Simulation summary

| Formula | Space group | Case | Method | Remark | Result |
|---|---|---|---|---|---|
| rock-salt HfC | - | - | PBEsol | - | volume 12.2 Å³ per atom |
| Ca2TeSe | P4/mmm | 3 + 3 superlattice | PBEsol | - | hole mass (harmonic mean over directions) 0.352 m_e |
| AuIrNb6 | P-4m2 | superlattice with a 2 + 2 repeat | PBE | - | volume 17.6 Å³ per atom |
| CuRu2 | P-3m1 | - | revPBE | doubtful: it includes the strain energy of another functional's geometry | formation energy 0.22 eV per atom |
| Sn2MgBr6 | P-31m | - | HSE06@PBE | - | calculated band gap 2.35 eV |
| GaS | - | sheet | PBE+D3 | doubtful: it includes the strain energy of another functional's geometry | formation energy -0.68 eV per atom |
| PbSnGeSi | Pmm2 | superlattice with a 1 + 1 repeat | LDA (VWN) | - | density of states within about 0.4 eV of the Fermi level 0.104 states/eV per atom |
| TiSe2 | - | sheet | LDA | - | work function 5.53 eV |